B2 N1 P1(110) slab (Pmc2₁, no. 26), d_slab = 12.5 Å / r²SCAN / surface energy 0.43 J/m2
Al2 In3 Sb5(112̄0) slab (R3m, no. 160), d_slab = 6.8 Å / GGA-PBEsol / CBM depth below vacuum 4.65 eV
CuAlTe₂ (copper aluminum ditelluride) (Pm, no. 6), ultrathin sheet, 2L / r2SCAN+D3(BJ) / mean distance to the closest neighbouring atom 2.631 Å / geometric thickness (center to center of the outermost atoms) 9.699 Å / average interlayer spacing 6.305 Å
Ge2SiC (Pm), neutral C interstitial, 24-atom cell / HSE / near-Fermi-level density of states (DOS, window half-width ≈ 0.4 eV) 0.049 states/eV per atom
Cl2 Cs1 F1 Hg1(010) slab (P2₁/m, no. 11), d_slab = 11.2 Å / HSE (remark: doubtful: it includes the strain energy of another functional's geometry) / surface energy 0.11 J/m2
Ba1 Ni4 O8 (R3̄m, no. 166) / MS1 (remark: doubtful: the average over energy may be far from the value at the Fermi level itself, and can even change the other way) / near-Fermi-level density of states (DOS, window half-width ≈ 0.4 eV) 0.393 states/eV per atom / spin polarization P close to the Fermi level 27.56 %
S1 Te5 (P1, no. 1) / rVV10 / bulk modulus K 25 GPa
Al4 As1 Ga1 P4 (I4̄, no. 82), P-site Sb (Sb_P), substituted fraction x = 1/16 / r²SCAN / theoretical maximum bandgap in the neighbourhood of the Fermi energy 1.732 eV / theoretical E_gap (HOMO-LUMO) 1.732 eV
Al4 In1 P5(100) slab (I4̄, no. 82), d_slab = 4.4 Å / r²SCAN / CBM depth below vacuum 4.77 eV
Co1 Ga3 Ni2(101) slab (P4/mmm, no. 123), d_slab = 10.7 Å / r²SCAN / mean distance to the closest neighbouring atom 2.417 Å / slab thickness d between the centres of the outermost atoms 9.804 Å / shortest interatomic distance 2.354 Å
Cs3KAg2SbAs (Pm) / GGA-PBEsol / polycrystalline P-wave velocity 2.338 km/s / polycrystalline shear wave velocity 1.193 km/s / θD from the mean sound velocity 120.4 K
Bi2 O2 Sr2 Te3(010) slab (C2/m, no. 12), d_slab = 8.5 Å / r²SCAN / CBM depth below vacuum 3.23 eV